When Cs4AuHCl2 (space group P2/m) (+1.5% uniaxial strain along [010]) is calculated with HSE06, the calculated Eg is 3.27 eV.
When YBS3 (space group C2/m, No. 12) is calculated with LDA, the calculated Eg is 1.12 eV.
When ZnN6 (space group P21/c, No. 14) (-1% (001) biaxial strain) is calculated with Hartree-Fock, the calculated Eg is 12.50 eV.
When zincblende Si0.5Ge0.5 (+3.6% uniaxial deformation along [001]) is calculated with HSE06, the calculated Eg is 0.87 eV. In the lab, Si0.5Ge0.5 (alloy, amorphous) shows an optical gap of 1.43 eV (film, hydrogenated a-Si,Ge:H, about 50 at.% Ge, magnetron sputtered, Tauc plot).
We ran PBEsol+D3(BJ)+SOC on KLi2Sb (space group R3m, No. 160) and found that its calculated Eg is 0.21 eV.
We ran optB88-vdW on GaGeS (space group R-3m) and found that its calculated Eg is 0.00 eV.
We ran MGGAC on LiInTe2 (space group P-3m1, No. 164) (pressure: 4 GPa) and found that its calculated Eg is 1.00 eV. In the lab, LiInTe2 (tetragonal, I-42d) at ambient pressure shows a band gap of 1.5 eV (direct).
When Mg2SnO4 (space group Imma, No. 74) is calculated with GW (G₀W₀@PBEsol), the calculated Eg is 3.65 eV.
We ran r²SCAN50 on CsGaSe2 (space group C2/c, No. 15) (pressure: 2 GPa) and found that its calculated Eg is 5.96 eV.
We ran AM05 on ordered RbBr0.75I0.25 (space group Cmmm, No. 65) and found that its calculated Eg is 4.06 eV.
When AgLi4NBr2 (space group R-3m) (on the lattice of NaLi4NBr2) is calculated with HSE06, the calculated Eg is 1.53 eV.
We ran PBEsol on HfTaSi2O7 (space group C2, No. 5) and found that its calculated Eg is 0.00 eV.
When ZnSiN2 (space group I-42d, No. 122) (+2% (110) biaxial strain) is calculated with HSE06, the calculated Eg is 4.48 eV.
When Zn2Al3InO8 (space group R-3m, No. 166) is calculated with HSE06, the calculated Eg is 4.59 eV.
We ran vdW-DF-cx+U on EuSn2 (space group P-3m1, No. 164) and found that its calculated Eg is 0.00 eV.
When BaTl2 (space group Imma, No. 74) is calculated with rev-vdW-DF2, the calculated Eg is 0.00 eV.